pristine rutile SnO<sub>2</sub>(110) after substitution of 2 F for each of 2.3 O/nm², removal of one surface atom as SnF4(g), lateral cell area of 1.29 nm² by RPBE//r2SCAN+rVV10 (remark: not checked against measurements; an upper bound; sensitive to the slab's thickness) => removal energy (at the easiest site found, with any ligands taken from the surface) 3.69 eV
Cl-substituted TiO<sub>2</sub>-terminated tetragonal SrTiO<sub>3</sub>(001), initially bare, with 7.4 O per nm² each swapped for 2 Cl, removal of one surface atom as TiCl4(g), lateral cell area of 1.21 nm² by HSE06//r2SCAN+rVV10 (remark: not checked against measurements; a rebuilt layer, which a real surface needn't reach; an upper bound) => removal energy (at the easiest site found, with any ligands taken from the surface) 0.98 eV
(0001)-oriented AlN with OH (θ = 0.75) and H<sub>2</sub>O (θ = 0.25) preadsorbed on separate top Al atoms, plus HF adsorbed at an areal density of 6.0 × 10¹⁴ cm⁻², removal of one surface atom as AlF3(g), lateral cell area of 1.00 nm² by rev-vdW-DF2//r2SCAN+rVV10 (remark: not checked against measurements; a rebuilt layer, which a real surface needn't reach; an upper bound; the polar slab has an unscreened field; the starting surface has a lower form) => removal energy (at the easiest site found, with any ligands taken from the surface) 3.94 eV
initially bare GaN(10-10) after substitution of 2.0 N per nm², each by 3 Br, removal of one surface atom as GaBr3(g), lateral cell area of 0.99 nm² by r2SCAN+rVV10 (remark: not checked against measurements; an upper bound) => removal energy (at the easiest site found, with any ligands taken from the surface) 4.81 eV
silicon (111) surface, fully fluorine-terminated with one F per top Si atom, after adsorbing 1.7 F per nm², removal of one surface atom as SiF4(g), lateral cell area of 1.15 nm² by r2SCAN+rVV10 (remark: not checked against measurements; a rebuilt layer, which a real surface needn't reach; an upper bound) => removal energy (at the easiest site found, with any ligands taken from the surface) 1.74 eV
initially bare InP(110), after adsorbing 4.1 I per nm², removal of one surface atom as PI3(g), 1.47 nm² cell by r2SCAN+rVV10 (remark: not checked against measurements; a rebuilt layer, which a real surface needn't reach; an upper bound) => removal energy (at the easiest site found, with any ligands taken from the surface) 6.89 eV
Br/4H-SiC(11-20) at 7.5 Br per nm², starting from the bare surface, removal of one surface atom as CBr4(g), lateral cell area of 1.07 nm² by HSE06//r2SCAN+rVV10 (remark: not checked against measurements; an upper bound) => removal energy (at the easiest site found, with any ligands taken from the surface) 7.01 eV
Cl adsorbed on clean diamond C(100)-2×1 with unbuckled dimers, 4.0 atoms/nm², removal of one surface atom as CCl2(g), lateral cell area of 1.01 nm² by RPBE//r2SCAN+rVV10 (remark: not checked against measurements; an upper bound; r2SCAN+rVV10's magnetism here may be an artefact) => removal energy (at the easiest site found, with any ligands taken from the surface) 7.56 eV
clean Rh(111) surface after uptake of 16.1 S atoms/nm², removal of one surface atom as Rh(g), lateral cell area of 0.75 nm² by rev-vdW-DF2//r2SCAN+rVV10 (remark: not checked against measurements; a rebuilt layer, which a real surface needn't reach; an upper bound; r2SCAN+rVV10's magnetism here may be an artefact) => removal energy (at the easiest site found, with any ligands taken from the surface) 6.59 eV
HCl-adsorbed α-quartz SiO<sub>2</sub>(0001) (2.8 molecules/nm², initially bare with Si–O–Si termination), removal of one surface atom as H2O(g), lateral cell area of 1.44 nm² by rev-vdW-DF2//r2SCAN+rVV10 (remark: not checked against measurements; a rebuilt layer, which a real surface needn't reach; an upper bound) => removal energy (at the easiest site found, with any ligands taken from the surface) 2.15 eV